- amorphous mixed oxide of indium, gallium and zinc in the atomic proportions 5:1:6, Zn atom (bonded to 4 O and 1 H; to 5 O without the defect; 1.95 Å from the defect) at an O vacancy with one H 3.3 Å away (charge -1; as H on metal; the missing O was bonded to 2 In and 2 Zn; the metals nearest to the vacant site are In at 1.6 Å, Zn at 1.8 Å, Zn at 2.0 Å, Zn at 2.3 Å and Zn at 3.6 Å): DFT-r2SCAN (remark: such values missed their lab check; a learned potential made the glass; it may ionize in a larger cell; metals trap two of the electrons, and in HSE06 such forms are almost never as stable as charge +1) quadrupole coupling C_Q of ⁶⁷Zn -20.0 MHz, field-gradient asymmetry η 0.68
- AlN, sodium substitutional on aluminum, net magnetization 2 μB (q = 0), 1 μB (q = -1), metastable geometry for q = -1: DFT-r2SCAN (remark: this method missed its lab check) transition level above valence band (0/-1) 0.95 eV, transition level below conduction band (0/-1) 3.96 eV
- otherwise hydrogen-covered silicon (111) face, band of the Si-H stretch of SiH bonded to two Cl and Si (one mode per cell) at the reacting site after the step SiHCl3(g) → SiHCl2* + Cl* (at two neighbouring top atoms (bare Si and bare Si)), cell area 1.2 nm²: r2SCAN+rVV10 (remark: the product may have lower forms) mean length of the stretching bonds 1.479 Å, Cartesian force constant between the bond's two atoms (along the bond) 17.1 eV/Å²
- α-cristobalite SiO2(101) with 4.9 single silanols per nm², Cl atom (in ClHO2V; bonded to V) of the adsorbed product of the step O-VOCl2* + H2O → O-VOCl(OH)* + HCl (earlier: VOCl3 binds at O-H and loses Cl as HCl), coverage 0.61 per nm²: r2SCAN ΔSCF on r2SCAN+rVV10 geometries (remark: its lab check passed, but had no case like this; the product may have lower forms) core-level Cl 2p3/2 binding energy (from the vacuum level of the adsorbate-free surface, calibrated to one measured line) 205.10 eV
- single Mo adatom on a coherently strained W bilayer on a substrate of Ru(0001): transition-state theory on r2SCAN+rVV10 (remark: not checked against measurements; the search for paths was incomplete; probably depends on the cell's size; the added element's arrangement is assumed; the prefactor is assumed, and may be tenfold off) rate per path of hopping in the second easiest direction (25 °C) 1.8e+08 s⁻¹, rate per path of hopping in the second easiest direction (100 °C) 1.9e+09 s⁻¹, rate per path of hopping in the second easiest direction (250 °C) 2.9e+10 s⁻¹, rate per path of hopping in the second easiest direction (400 °C) 1.4e+11 s⁻¹
- CHCCCH adsorbed on Al/Ru-terminated RuAl(110): detailed balance with unit sticking on RPBE//rev-vdW-DF2 (remark: the same calculation in rev-vdW-DF2 missed its lab check on binding energies) log10 of the desorption rate constant in s⁻¹ (200 °C) -13.1, log10 of the desorption rate constant in s⁻¹ (300 °C) -7.6, log10 of the desorption rate constant in s⁻¹ (400 °C) -3.7
- ZrO2 (polar orthorhombic, No. 29) doped with Zn and Mo on 6.25% and 6.25% of the cation sites respectively, zero stress, one Zr28Zn2Mo2O64 special quasirandom structure (SQS): DFT-r2SCAN (remark: not checked against measurements) mean optical permittivity 5.22
- Ge(111), with one H on each top Ge atom, etch step (*Ge)SiH2(OH) + HF(g) + H2O(g) → *GeH + H2O(g) + SiH2F(OH)(g) (HF breaking the last Si-Ge back bond, with H2O as the proton's relay), 1.25 nm² cell: rev-vdW-DF2//r2SCAN+rVV10 (remark: not checked against measurements) co-adsorption energy of both molecules before reaction (negative if bound) -0.92 eV, reaction energy (from the separated reactants to the separated products) -0.99 eV, reaction energy (from the separated reactants to the adsorbed products, before desorption) -1.39 eV, desorption energy of both gaseous products 0.40 eV
- vapor-phase conversion of Ti(CH3)Cl3 and Zn(C2H5)2 into Ti(C2H5)Cl3 and Zn(C2H5)(CH3) by exchange of ligands: ωB97X-D3(BJ) reaction entropy at 298 K and 1 bar 11.4 J/(mol K), zero-point contribution to the reaction enthalpy -0.6 kJ/mol
- rutile GeO2 (P42/mnm, no. 136), nitrogen substitutional on oxygen, net magnetization 1 μB (q = +2), 0 μB (q = +1), metastable geometry for q = +2: DD-r2SCAN + one-dimensional multiphonon theory with HSE06 coupling (remark: one charge is never the lowest (negative U); from an extrapolated curve; such values missed their lab check badly, and real capture can be far faster) direct multiphonon capture cross-section at 300 K (hole capture at charge +1) 1.1e-17 cm²
- monoclinic HfO2 (P21/c), In on Hf's site next to interstitial H, net spin 1 μB at charge +1 and 0 μB at charge 0: DD-r2SCAN (remark: the host also self-traps holes; such values missed their lab check) vertical photoionization energy (hole release from charge +1) 2.39 eV
- Ni interstitial in a-La2Hf2O7, q = +3 e, Fermi level in mid-gap, arithmetic mean over the global-minimum sites of the cells: HSE06 on r2SCAN geometries (remark: not checked against measurements; a learned potential made the glass) solution energy (against a free Ni atom) -1.54 eV
- amorphous In-Ga mixed oxide with a molar In-to-Ga ratio of 1:2, O atom (bonded to 2 In and 1 Ga at 1.83 to 2.18 Å), pristine structure from quench run 7: LAK on r2SCAN geometries (remark: such values missed their lab check; a learned potential made the glass) quadrupole coupling C_Q of ¹⁷O 5.21 MHz
- amorphous In-Zn oxide (In:Zn = 1:2), Zn atom (bonded to 4 O; 3.59 Å from the defect) at an O vacancy (charge +2; the missing O was bonded to 1 In and 3 Zn; nearest metals Zn at 2.5 Å, In at 2.8 Å, Zn at 2.9 Å, Zn at 3.0 Å and Zn at 3.1 Å): HSE06 on r2SCAN geometries (remark: such values missed their lab check; a learned potential made the glass) quadrupole coupling C_Q of ⁶⁷Zn 17.0 MHz
- aqueous acid attack by H3O⁺ on cluster-modeled SiO2 (Si(OH)F2-OSi(OH)3) with hydrolytic Si-O bond rupture, 3 additional explicit water molecules, 1 M etchant, associative mechanism: ωB97M-V/SMD//B3LYP-D4 (remark: this method missed its lab check; probably too high, as the hydronium must stay beside the bond) gas-phase electronic part of the Gibbs energy barrier at 25 °C 23.0 kJ/mol, continuum solvation part of the Gibbs energy barrier at 25 °C -14.0 kJ/mol, zero-point part of the Gibbs energy barrier at 25 °C 4.7 kJ/mol, thermal enthalpy part of the Gibbs energy barrier at 25 °C -5.5 kJ/mol
- amorphous Ga-Zn mixed oxide with a molar Ga-to-Zn ratio of 1:1, Ga atom (with a share of the trapped electrons; neighbours O at 1.85, 1.96 and 2.06 Å; nearest metal Ga at 2.49 Å; 1.22 Å from the defect) at an O vacancy (charge 0; the missing O was bonded to 2 Ga and 2 Zn; nearest metals Ga at 1.2 Å, Ga at 1.6 Å, Zn at 2.4 Å, Zn at 2.4 Å and Zn at 3.4 Å): DFT-r2SCAN (remark: a learned potential made the glass) gain of s electrons in the atom's sphere (relative to the same atom without the defect) 0.13
- Ru interstitial in a-SrTiO3, q = +2, mean over supercells: r2SCAN+rVV10 on r2SCAN geometries (remark: not checked against measurements; a learned potential made the glass; a lower path may be missing) barrier to migrate 10 Å from its lowest site 3.04 eV
- wurtzite Al0.67Sc0.33N(0001) capacitor with short-circuited Pt(111) electrodes, 8 cation planes thick, ordered alloy with zigzag chains of the rarer cation, fcc Pt strained to fit the film, abrupt single-domain model, with 1 N removed and 1 O added for each outermost cation at its top interface, at the top electrode: r2SCAN+rVV10 (remark: this method missed its lab check; a band edge is near the Fermi level in r2SCAN+rVV10, so carriers may spill into the film; includes any change in the interface's bonding) change in the electron barrier on polarization switching (pointing away from the electrode minus toward it) 1.92 eV, effective screening length 0.085 Å
- Ru GB diffusion in fcc Rh (along the Σ7 (321)[-111] symmetric tilt GB): DFT-PBEsol (remark: the same calculation in r2SCAN missed its lab check; may depend on the cell's width) migration barrier of the Ru interstitial or interstitialcy (along [1-45]) 1.62 eV
- pristine Pt(111) surface, reaction H2O → OH* + H* (dissociative adsorption), 1.07 nm² surface cell: rev-vdW-DF2//r2SCAN+rVV10 (remark: not checked against measurements; its electronic state is in doubt) adsorption energy before reaction (negative if bound) -0.37 eV, reaction energy (from the separated reactants to the product) 0.36 eV, reaction energy (from the separated reactants to the product, at the best site found) 0.32 eV
- 4H-SiC, scandium substitutional on silicon complexed with a gallium substitutional on silicon, 4H polytype, Si(h) and Si(k) sites, q = -1, S = 1/2, symmetry ~Cs: DD-PBE0 on HSE06 geometries net spin on all the C atoms 0.86 electrons, net spin on all the Ga atoms 0.00 electrons, net spin on all the Sc atoms 0.10 electrons, net spin on all the Si atoms 0.03 electrons
- atomic Ir adsorbed on Al/Ir-terminated IrAl(110) precovered with 5.9 AlCl per nm², 1.02 nm² cell: optB88-vdW//rev-vdW-DF2 (remark: the same calculation in rev-vdW-DF2 missed its lab check on clean surfaces; an adsorbed state may be short-lived) formation energy (against Ir(s)) -0.63 eV, change in adsorption energy from the clean surface (positive if weaker) -2.19 eV
- amorphous mixed oxide of indium, gallium and zinc in the atomic proportions 1:3:6, O atom (neighbours Zn at 1.97 Å (which has 4 O), Zn at 1.98 Å (3 O), Zn at 2.03 Å (4 O), In at 2.14 Å (3 O); 3.14 Å from the defect) at an O vacancy holding one H (charge 0; as H on metal; the missing O was bonded to 4 Zn; nearest metals Zn at 1.8 Å, Zn at 2.2 Å, Zn at 2.8 Å, Zn at 2.9 Å and In at 3.4 Å): DFT-r2SCAN (remark: a learned potential made the glass; it may ionize in a larger cell; this form is never the stable one in HSE06) net s spin on the atom (in its PAW sphere) 0.013 electrons, net p spin on the atom (in its PAW sphere) 0.079 electrons
- tetragonal rutile SnO2, cobalt substitutional on tin, charge 0, spin 1/2, about D2h symmetry, nucleus: O with 1 Co at 1.93 Å and 2 Sn at 2.08 to 2.09 Å, 1.93 Å from the atom with the most spin, mean of 4 alike: DD-PBE0 on HSE06 geometries isotropic ¹⁷O hyperfine coupling a 0.23 MHz, axial ¹⁷O hyperfine coupling b (A∥ = a + 2b) 8.54 MHz, quadrupole coupling eQVzz/h of ¹⁷O 8.17 MHz, net spin on the atom (in its Voronoi cell) -0.034 electrons